Pb2CdSnSe4 (R-3m)
functional: PET-OMat-S (machine-learned potential)
elastic tensor component C44: 24.62 GPa
Voigt-Reuss-Hill Poisson ratio ν_VRH: 0.332
longitudinal wave velocity of the polycrystalline aggregate: 3.198 km/s
polycrystalline transverse sound velocity: 1.605 km/s
θD^el: 176.9 K